Within HSE06 with spin-orbit coupling where it matters, over all directions, La4Ga2O9 (P21/c) is found to have an electron effective mass m* of 0.53 m₀.
Within r²SCAN, a $\mathrm{He_{i}}$ center in Ga$_{2}$N$_{3}$Ti$_{5}$ (R$\bar{3}$m) is found to have a He–host binding energy for a single guest atom of -3.12 eV, a volume change on inserting one He atom of 6.7 Å3 and a change in total magnetization of the cell upon insertion of one He atom of 0.00 Bohr magnetons.
Ge$_{7}$Y$_{3}$(010) surface (Cmmm) was studied in BEEF-vdW, on RPBE's structures, where its BEEF-vdW oxygen adsorption energy E$_{ads}$ equals -1.64 eV.
Within r²SCAN, B$_{2}$Nb$_{3}$Ru$_{5}$ (P4/mbm) is found to have a modulus of elasticity in shear of 159 GPa and an elastic modulus (E) of 402 GPa.